DFT results

Li2AlGa2As (P3m1) (+1.5% biaxial strain in the (10-10) plane) was studied in RPBE, where its calculated band gap equals 0.00 eV.